Computed values

Calculations on LiAgCl₂ (R-3m, No. 166) with DFT-HSE06 yield a computed band gap of 4.08 eV.
Calculations on Ba₃TiO₅ (P4/ncc, No. 130) with r²SCAN+U yield a net moment of 0.00 μB per atom.